Formula, Symmetry, Case, Theory, Remark, Result
amorphous SiO₂ with 4.1×10¹⁴ OH/cm², -, "(cyclopentadienyl)tris(dimethylamido)hafnium adsorbed on a full inhibitor layer of bis(dimethylamino)dimethylsilane (bound by SiMe2(NMe2)2 + H* → SiC4H12N* + C2H7N; 2.1 per nm²), less one molecule per cell,, 1.45 nm² periodic slab model", HSE06-D3(BJ)//r²SCAN+rVV10, not checked against measurements; one patch of a glass that a learned potential made; the reference layer relaxed to a lower form; the slab has a lower form, non-dissociative adsorption energy (negative if bound) -0.95 eV
rutile TiO2, P42/mnm, "vacancy of O, charge +1, spin 1/2, about Cs symmetry, nucleus: O with 3 Ti at 1.87 to 2.00 Å, 2.0 Å from the atom with the most spin", DD-PBE0 on HSE06 geometries, "the defect's images may have set the spin's place; its structure isn't quite that of the measured centre; the sign means little, as η is near 1", ¹⁷O quadrupole coupling constant -1.21 MHz
a free-standing (001) film of 2 cation layers cut from polar orthorhombic (Pca21) HfO2, -, "polar axis c, 1×2 cell, with 1 × (O²⁻ added on the positive face and O²⁻ taken off on the negative face) per 52 Å² cell, faces named by its polarization as cut", PBEsol on r²SCAN+rVV10 geometries, not checked against measurements, E(parent bulk) − E(monoclinic P21/c bulk) 60.0 meV per cation
polar o-Hf₀.₅Zr₀.₅O₂ with 6.25% of the cations replaced by Sc and 1.56% of the O sites left vacant as compensation, -, "-3% biaxial strain relative to the polar phase's (001) plane, lowest-energy orientation for this phase, one Hf₁₅Zr₁₅Sc₂O₆₃ SQS cell", DFT-PBEsol, not checked against measurements, energy relative to the polar orthorhombic Pca2_1 film -59.9 meV per formula unit